First-principles data

We ran DFT (r2SCAN) on an ultrathin sheet of BN (boron nitride) (Fmm2) (4 layers) and found that its electron affinity is 1.67 eV. Experiment gives BN (cubic, F-43m) an electron affinity of -0.3 eV.
When ordered Sc0.5Al0.5N(110) surface (P4/mmm) (4.3 Å film) is calculated with DFT (LDA), the electron affinity is 2.74 eV.
We ran DFT-PBEsol on SnSi2Ge3(100) surface (I-4m2) (8.2 Å film, hydrogen-capped) and found that its electron affinity is 3.58 eV.
When the (11-20) surface of MnZn4Se5 (R3m) (8.2 Å film) is calculated with AM05, the electron affinity is 4.20 eV.
When SnTiS4(110) surface (Imma) (7.5 Å film) is calculated with revTPSS, the electron affinity is 5.42 eV.
When a (110) slab of InN (indium(III) nitride) (F-43m) (14.3 Å film) is calculated with PBE+D3(BJ), the electron affinity is 4.85 eV. As measured, InN (P63mc) has an electron affinity of 5.8 eV (approximate).
When ordered Mg0.5Zn0.5Te(11-20) surface (P3m1) (13.4 Å film) is calculated with DFT-PBE, the electron affinity is 3.63 eV.
When an ultrathin sheet of ordered WS1.5Se0.5 (Cm) (5 layers) is calculated with r2SCAN+rVV10 (remark: doubtful: the smearing may have much effect on the result), the electron affinity is 5.63 eV.